Ge3SiO8 (space group P2/m)
functional: GW (G₀W₀@PBE)
theoretical band gap: 4.6 eV

Ge2SbGaTe5 (space group P3m1, #156)
functional: DFT-LDA
volume: 26 Å³ per atom

Mg2GeCoO4 (space group R3m, #160)
functional: GGA-PBE
density of states within about 0.2 eV of the Fermi level: 0.370 states/eV per atom
spin polarisation near the Fermi level: -99.98 %
largest spin moment on one atom: 2.455 μB

2H-ScCuO2
functional: r²SCAN
remark: without LO-TO splitting
top optical phonon: 746 cm⁻¹